Simulation summary

Be8Ta3Ti in Fmmm
functional: HSE06
DOS near EF (about ±0.4 eV): 0.272 states/eV per atom
VRH shear modulus G: 155.0 GPa
modulus of elasticity (Hill average): 356.2 GPa
VRH Poisson's ratio: 0.149
longitudinal wave velocity of the polycrystalline aggregate: 6.805 km/s
speed of sound (shear waves, polycrystal): 4.370 km/s

CuMoO4-III
functional: r²SCAN
remark: not the ground state
VRH shear modulus G: 52.65 GPa
modulus of elasticity (Hill average): 135.4 GPa
highest spin magnetic moment among all atomic sites: 0.686 μ_B
VRH Poisson's ratio: 0.286
longitudinal wave velocity of the polycrystalline aggregate: 5.622 km/s
speed of sound (shear waves, polycrystal): 3.077 km/s

BaCaPb4 in Pnma, (010) plane strained biaxially by +3%
functional: PBEsol
computed bandgap energy: 0.00 eV

Sn2Si4C5Ge in Pmm2, at 15 GPa
functional: HSE06
mean atomic volume: 12.3 Å³/atom